Simulation summary

Calculations on atomic F adsorbate/TiN(100) (mixed N/Ti termination) with detailed balance with unit sticking on rev-vdW-DF2 (remark: this method missed its lab check on binding energies) yield a log10 of the desorption rate constant in s⁻¹ (200 °C) of -43.7, a log10 of the desorption rate constant in s⁻¹ (300 °C) of -33.5 and a log10 of the desorption rate constant in s⁻¹ (400 °C) of -26.4.
With detailed balance with unit sticking on optB88-vdW//rev-vdW-DF2, we obtain for CH₃F on Si-terminated h-MoSi₂(101̄1) (remark: the same calculation in rev-vdW-DF2 missed its lab check on binding energies) a log10 of the desorption rate constant in s⁻¹ (200 °C) of 11.5, a log10 of the desorption rate constant in s⁻¹ (300 °C) of 11.8 and a log10 of the desorption rate constant in s⁻¹ (400 °C) of 12.0.
Calculations on Al(C2H5)F2 adsorbed on Al/Ni-terminated NiAl(110) with detailed balance with unit sticking on r2SCAN+rVV10//rev-vdW-DF2 (remark: the same calculation in rev-vdW-DF2 missed its lab check on binding energies) yield a log10 of the desorption rate constant in s⁻¹ (200 °C) of -4.0, a log10 of the desorption rate constant in s⁻¹ (300 °C) of -0.2 and a log10 of the desorption rate constant in s⁻¹ (400 °C) of 2.4.
Calculations on Hacac on Ru(101̄5) (Hacac: acetylacetone (enol)) with detailed balance with unit sticking on RPBE//rev-vdW-DF2 (remark: the same calculation in rev-vdW-DF2 missed its lab check on binding energies) yield a log10 of the desorption rate constant in s⁻¹ (200 °C) of 10.6, a log10 of the desorption rate constant in s⁻¹ (300 °C) of 11.9 and a log10 of the desorption rate constant in s⁻¹ (400 °C) of 12.9.
With detailed balance with unit sticking on r2SCAN+rVV10//rev-vdW-DF2, we obtain for Ta((CH3)3CN)(N(CH3)2)3 adsorbed on Si-terminated TaSi2(10-12) (remark: the same calculation in rev-vdW-DF2 missed its lab check on binding energies) a log10 of the desorption rate constant in s⁻¹ (200 °C) of -3.9, a log10 of the desorption rate constant in s⁻¹ (300 °C) of 0.6 and a log10 of the desorption rate constant in s⁻¹ (400 °C) of 3.7.
Calculations on cyclo[CH2CH2CH2CH2CH2] adsorbed on Si-terminated C49-TiSi2(021) (axes a < c < b) with detailed balance with unit sticking on r2SCAN+rVV10//rev-vdW-DF2 (remark: the same calculation in rev-vdW-DF2 missed its lab check on binding energies) yield a log10 of the desorption rate constant in s⁻¹ (200 °C) of 12.0, a log10 of the desorption rate constant in s⁻¹ (300 °C) of 12.5 and a log10 of the desorption rate constant in s⁻¹ (400 °C) of 12.9.
Calculations on NH₃ on the mixed aluminum/rhodium-terminated RhAl (110) surface with detailed balance with unit sticking on rev-vdW-DF2 (remark: this method missed its lab check on binding energies) yield a log10 of the desorption rate constant in s⁻¹ (200 °C) of 7.0, a log10 of the desorption rate constant in s⁻¹ (300 °C) of 8.4 and a log10 of the desorption rate constant in s⁻¹ (400 °C) of 9.3.
With detailed balance with unit sticking on optB88-vdW//rev-vdW-DF2, we obtain for Al(C2H5)2(acac) adsorbed on Al-terminated θ-CuAl2(001) (acac: acetylacetonate) (remark: the same calculation in rev-vdW-DF2 missed its lab check on binding energies) a log10 of the desorption rate constant in s⁻¹ (200 °C) of -2.9, a log10 of the desorption rate constant in s⁻¹ (300 °C) of 1.1 and a log10 of the desorption rate constant in s⁻¹ (400 °C) of 4.0.
With detailed balance with unit sticking on RPBE//rev-vdW-DF2, we obtain for SiH₃OCH(CH₂N(CH₃)₂)(CH₃) on the Ni-terminated δ-Ni₂Si(100) surface (b < a < c) (remark: the same calculation in rev-vdW-DF2 missed its lab check on binding energies; some starts fell apart, so it may be short-lived) a log10 of the desorption rate constant in s⁻¹ (200 °C) of 4.1, a log10 of the desorption rate constant in s⁻¹ (300 °C) of 6.8 and a log10 of the desorption rate constant in s⁻¹ (400 °C) of 8.6.
Calculations on SiH₃OC(CH₃)(CHC(CH₃)(O))/Ni(111) with detailed balance with unit sticking on r2SCAN+rVV10//rev-vdW-DF2 (remark: the same calculation in rev-vdW-DF2 missed its lab check on binding energies; a lower, chelated state may have been missed; some starts fell apart, so it may be short-lived) yield a log10 of the desorption rate constant in s⁻¹ (200 °C) of 7.4, a log10 of the desorption rate constant in s⁻¹ (300 °C) of 9.0 and a log10 of the desorption rate constant in s⁻¹ (400 °C) of 10.2.
With detailed balance with unit sticking on RPBE//rev-vdW-DF2, we obtain for Ir(MeCp)(cod) adsorbed on Ir(211) (cod: 1,5-cyclooctadiene) (remark: the same calculation in rev-vdW-DF2 missed its lab check on binding energies) a log10 of the desorption rate constant in s⁻¹ (200 °C) of 7.4, a log10 of the desorption rate constant in s⁻¹ (300 °C) of 9.6 and a log10 of the desorption rate constant in s⁻¹ (400 °C) of 11.1.
Calculations on Mo((CH3)3CN)2Cl2 adsorbed on Mo(110) with detailed balance with unit sticking on rev-vdW-DF2 (remark: this method missed its lab check on binding energies; some starts fell apart, so it may be short-lived) yield a log10 of the desorption rate constant in s⁻¹ (200 °C) of -38.9, a log10 of the desorption rate constant in s⁻¹ (300 °C) of -28.6 and a log10 of the desorption rate constant in s⁻¹ (400 °C) of -21.4.
Calculations on AlH₂F adsorbate on Al-terminated γ-TiAl (110) with detailed balance with unit sticking on RPBE//rev-vdW-DF2 (remark: the same calculation in rev-vdW-DF2 missed its lab check on binding energies; a bond is so stretched that an adsorbate may be little more than its pieces) yield a log10 of the desorption rate constant in s⁻¹ (200 °C) of 1.3, a log10 of the desorption rate constant in s⁻¹ (300 °C) of 4.0 and a log10 of the desorption rate constant in s⁻¹ (400 °C) of 5.8.
Calculations on NH3 adsorbed on Si-terminated ZrSi2(021) (axes c < a < b) with detailed balance with unit sticking on RPBE//rev-vdW-DF2 (remark: the same calculation in rev-vdW-DF2 missed its lab check on binding energies) yield a log10 of the desorption rate constant in s⁻¹ (200 °C) of 11.4, a log10 of the desorption rate constant in s⁻¹ (300 °C) of 12.2 and a log10 of the desorption rate constant in s⁻¹ (400 °C) of 12.6.
With detailed balance with unit sticking on RPBE//rev-vdW-DF2, we obtain for CH₃CCH on the (111) surface of rhodium (remark: the same calculation in rev-vdW-DF2 missed its lab check on binding energies) a log10 of the desorption rate constant in s⁻¹ (200 °C) of -2.0, a log10 of the desorption rate constant in s⁻¹ (300 °C) of 1.4 and a log10 of the desorption rate constant in s⁻¹ (400 °C) of 3.7.
With detailed balance with unit sticking on optB88-vdW//rev-vdW-DF2, we obtain for CH₃NCH₂ on the Si-terminated IrSi(011) surface (axes b < a < c) (remark: the same calculation in rev-vdW-DF2 missed its lab check on binding energies) a log10 of the desorption rate constant in s⁻¹ (200 °C) of 0.7, a log10 of the desorption rate constant in s⁻¹ (300 °C) of 3.6 and a log10 of the desorption rate constant in s⁻¹ (400 °C) of 5.6.
With detailed balance with unit sticking on r2SCAN+rVV10//rev-vdW-DF2, we obtain for SiH₃N(CH₃)₂ adsorbed at the Si-terminated (011) face of MnP-structured RhSi, with axes b < a < c (remark: the same calculation in rev-vdW-DF2 missed its lab check on binding energies; some starts fell apart, so it may be short-lived) a log10 of the desorption rate constant in s⁻¹ (200 °C) of -1.9, a log10 of the desorption rate constant in s⁻¹ (300 °C) of 1.6 and a log10 of the desorption rate constant in s⁻¹ (400 °C) of 4.1.
Calculations on CH₃NC(CH₃)NCH₂ on the mixed nickel/silicon-terminated NiSi (111) surface with detailed balance with unit sticking on optB88-vdW//rev-vdW-DF2 (remark: the same calculation in rev-vdW-DF2 missed its lab check on binding energies) yield a log10 of the desorption rate constant in s⁻¹ (200 °C) of -14.0, a log10 of the desorption rate constant in s⁻¹ (300 °C) of -8.1 and a log10 of the desorption rate constant in s⁻¹ (400 °C) of -4.0.
Calculations on CH₃NCCH₂ on the mixed aluminum/scandium-terminated Al₃Sc (111) surface with detailed balance with unit sticking on rev-vdW-DF2 (remark: this method missed its lab check on binding energies) yield a log10 of the desorption rate constant in s⁻¹ (200 °C) of -7.8, a log10 of the desorption rate constant in s⁻¹ (300 °C) of -3.2 and a log10 of the desorption rate constant in s⁻¹ (400 °C) of 0.0.
Calculations on RuCl₄ adspecies on the Al termination of RuAl(100) with detailed balance with unit sticking on r2SCAN+rVV10//rev-vdW-DF2 (remark: the same calculation in rev-vdW-DF2 missed its lab check on binding energies; may be bound too weakly, as this method favours another spin) yield a log10 of the desorption rate constant in s⁻¹ (200 °C) of -56.1, a log10 of the desorption rate constant in s⁻¹ (300 °C) of -43.2 and a log10 of the desorption rate constant in s⁻¹ (400 °C) of -34.1.
Calculations on CH₃CH₂CH₂CH₃ on the mixed aluminum/iridium-terminated IrAl (110) surface with detailed balance with unit sticking on rev-vdW-DF2 (remark: this method missed its lab check on binding energies) yield a log10 of the desorption rate constant in s⁻¹ (200 °C) of 11.4, a log10 of the desorption rate constant in s⁻¹ (300 °C) of 12.1 and a log10 of the desorption rate constant in s⁻¹ (400 °C) of 12.5.
With detailed balance with unit sticking on r2SCAN+rVV10//rev-vdW-DF2, we obtain for SiCl₄ adspecies on the Si termination of NbSi₂(101̄2) (remark: the same calculation in rev-vdW-DF2 missed its lab check on binding energies) a log10 of the desorption rate constant in s⁻¹ (200 °C) of 11.9, a log10 of the desorption rate constant in s⁻¹ (300 °C) of 12.5 and a log10 of the desorption rate constant in s⁻¹ (400 °C) of 12.8.
With detailed balance with unit sticking on optB88-vdW//rev-vdW-DF2, we obtain for the ring species CH₂CH₂CH₂CHCH adsorbed on TiSi(210) with Si as the outermost layer (b axis shortest, a axis longest) (remark: the same calculation in rev-vdW-DF2 missed its lab check on binding energies) a log10 of the desorption rate constant in s⁻¹ (200 °C) of 7.9, a log10 of the desorption rate constant in s⁻¹ (300 °C) of 9.4 and a log10 of the desorption rate constant in s⁻¹ (400 °C) of 10.4.
With detailed balance with unit sticking on rev-vdW-DF2, we obtain for PH₃ adspecies on the Si termination of NiSi₂(111) (remark: this method missed its lab check on binding energies) a log10 of the desorption rate constant in s⁻¹ (200 °C) of 12.0, a log10 of the desorption rate constant in s⁻¹ (300 °C) of 12.5 and a log10 of the desorption rate constant in s⁻¹ (400 °C) of 12.8.